According to HSE06 on r2SCAN geometries, an O atom (bonded to 2 In, 1 Ga and 1 Zn at 1.85 to 2.30 Å) in amorphous form of InGaZnO4 (melt-quench model no. 3, without defects) (remark: such values missed their lab check; a learned potential made the glass) has a C_Q(¹⁷O) of -2.07 MHz.